First-principles data

HfTiTa2Si8 (#3) / LDA (remark: doubtful: it includes the strain energy of another functional's geometry) / formation energy from the elements -0.58 eV/atom